GGA-PBEsol run on rhombohedral strontium lanthanum oxide (Sr3La4O9) (R32, no. 155) finished: directional harmonic mean hole mass ⟨1/mh*⟩⁻¹ = 2.341 mₑ, Voigt–Reuss–Hill shear modulus = 31.98 GPa, E_VRH = 86.68 GPa, elastic modulus C11 = 154.7 GPa, elastic modulus C12 = 91.27 GPa